According to PBEsol, S6 Sn1 Ta3 (No. 193) (-1.6% biaxial strain in the (11-20) plane) has a cell volume per atom of 20 Å³/atom. At the PBE level, Ge5 Si1 (No. 156) shows a cell volume per atom of 23 Å³/atom.